r²SCAN+U predicts that spinel MgRh₂O₄ (space group Fd-3m, cubic) (temperature: 300) has a r²SCAN+U Boltzmann transport lattice thermal conductivity κ_lat along [001] at 300 K of 55.97 W/m·K.
r²SCAN+U+rVV10 gives MgSO₄ (space group Cmcm, orthorhombic) (temperature: 300) a r²SCAN+U Boltzmann transport lattice thermal conductivity κ_lat along [001] at 300 K of 8.58 W/m·K.